Simulation summary

r2SCAN+rVV10 gives one NH3 molecule in amorphous SiO₂ (densified) (at the bottleneck of one simulation cell, within a ring of 11 Si and 11 O, centered 2.13 Å from the nearest atom of the unperturbed glass, shortest contact H···O 1.93 Å) (remark: not checked against measurements; the glass is a bond-switching model; a lower path may be missing) an activation energy of permeability (peak of the lowest-barrier path across the glass, gas-phase reference) of 0.68 eV, a diffusion energy barrier ΔE_diff (top of the easiest pathway through the glass, with the lowest-energy site as zero) of 1.29 eV and a zero-point energy correction to the permeation barrier of 0.13 eV.